Simulation summary

- La3AgSiTe7 (P63): r²SCAN+rVV10 number of electrons in occupied 5s states per Te atom 1.7, occupied Te 5s band center relative to the valence band maximum -10.73 eV, number of electrons in occupied 5p states per Te atom 4.4, occupied Te 5p band center relative to the valence band maximum -2.18 eV